| compound | symmetry | system | method | remark | result |
|---|---|---|---|---|---|
| β-Ga₂O₃ | - | complex formed by Fe at the Ga position and Li at the Ga position, charge -1, spin 2, on the Ga site with 4 O at a mean 1.84 Å and the Ga site with 6 O at a mean 2.00 Å, about C1 symmetry, nucleus: Li with 4 O at 1.83 to 2.09 Å, part of the defect, 3.4 Å from the atom with the most spin | DFT-HSE06 | - | isotropic ⁷Li hyperfine coupling a 0.30 MHz; axial ⁷Li hyperfine coupling b (A∥ = a + 2b) 0.82 MHz; quadrupole coupling eQVzz/h of ⁷Li -0.15 MHz; net spin on the atom (in its Voronoi cell) 0.003 electrons |
| wurtzite GaN | P6₃mc | complex formed by Li at the Ga position and a N-site vacancy, charge 0, spin 1/2, about Cs symmetry, nucleus: Li with 3 N at 1.95 to 1.96 Å, part of the defect, 3.51 Å from the atom with the most spin | PBEsol on HSE06 geometries | this charge is never the stable one | isotropic ⁷Li hyperfine coupling a -0.57 MHz; axial ⁷Li hyperfine coupling b (A∥ = a + 2b) 1.07 MHz; quadrupole coupling eQVzz/h of ⁷Li -0.41 MHz; net spin on the atom (in its Voronoi cell) 0.052 electrons |
| wurtzite AlN | P63mc | Li on Al's site next to a vacancy of N, charge +2, spin 1/2, about Cs symmetry, nucleus: Li with 3 N at 1.86 to 2.20 Å, part of the defect, 2.2 Å from the atom with the most spin | r2SCAN on HSE06 geometries | - | isotropic ⁷Li hyperfine coupling a -14.5 MHz; axial ⁷Li hyperfine coupling b (A∥ = a + 2b) 3.08 MHz; quadrupole coupling eQVzz/h of ⁷Li 0.51 MHz; net spin on the atom (in its Voronoi cell) 0.028 electrons |
| zinc-blende GaP | F4̄3m | Li at the Ga position, charge -1, spin 1/2, about C3v symmetry, nucleus: Li with 4 P at 2.33 to 2.54 Å, part of the defect, 2.54 Å from the atom with the most spin | DFT-HSE06 | - | isotropic ⁷Li hyperfine coupling a -3.43 MHz; axial ⁷Li hyperfine coupling b (A∥ = a + 2b) 2.24 MHz; quadrupole coupling eQVzz/h of ⁷Li -0.18 MHz; net spin on the atom (in its Voronoi cell) 0.059 electrons; net p spin on the atom (in its PAW sphere) 0.004 electrons |
| monoclinic HfO₂ | P2₁/c | complex formed by Y at the Hf position and a Li interstitial defect, charge -1, spin 1/2, about C1 symmetry, nucleus: Li with 5 O at 1.84 to 2.12 Å and 2 Hf at 2.44 to 2.59 Å, part of the defect, 2.44 Å from the atom with the most spin | DFT-HSE06 | this charge is never the stable one | isotropic ⁷Li hyperfine coupling a -0.23 MHz; axial ⁷Li hyperfine coupling b (A∥ = a + 2b) 0.71 MHz; quadrupole coupling eQVzz/h of ⁷Li -0.31 MHz; field-gradient asymmetry η 0.52; net spin on the atom (in its Voronoi cell) 0.008 electrons; net p spin on the atom (in its PAW sphere) 0.001 electrons |
| quartz (SiO₂) | P3₂21 | complex formed by Zr at the Si position and a Li interstitial defect, charge 0, spin 1/2, about C2 symmetry, nucleus: Li with 4 O at 1.82 to 2.00 Å and 1 Si at 2.59 Å, part of the defect, 2.91 Å from the atom with the most spin | DFT-HSE06 | - | isotropic ⁷Li hyperfine coupling a 9.43 MHz; axial ⁷Li hyperfine coupling b (A∥ = a + 2b) 0.83 MHz; quadrupole coupling eQVzz/h of ⁷Li -0.16 MHz; net spin on the atom (in its Voronoi cell) 0.006 electrons; net s spin on the atom (in its PAW sphere) 0.001 electrons |
| wurtzite ZnO | - | complex formed by Li at the Zn position and Na at the Zn position, charge -1, spin 1/2, about C1 symmetry, nucleus: Li with 4 O at 1.92 to 2.04 Å, part of the defect, 2.04 Å from the atom with the most spin | DFT-HSE06 | - | isotropic ⁷Li hyperfine coupling a -3.38 MHz; axial ⁷Li hyperfine coupling b (A∥ = a + 2b) 2.73 MHz; quadrupole coupling eQVzz/h of ⁷Li -0.19 MHz; net spin on the atom (in its Voronoi cell) -0.003 electrons; net p spin on the atom (in its PAW sphere) -0.001 electrons |
| B1 MgO | - | Li at the Mg position, charge +1, spin 1, about Cs symmetry, nucleus: Li with 6 O at 1.96 to 2.31 Å, part of the defect, 2.31 Å from the atom with the most spin | DD-PBE0 on HSE06 geometries | HSE06, which gave the structure, may spread the hole too far | isotropic ⁷Li hyperfine coupling a -7.50 MHz; axial ⁷Li hyperfine coupling b (A∥ = a + 2b) 0.75 MHz; quadrupole coupling eQVzz/h of ⁷Li -0.10 MHz; net spin on the atom (in its Voronoi cell) -0.005 electrons |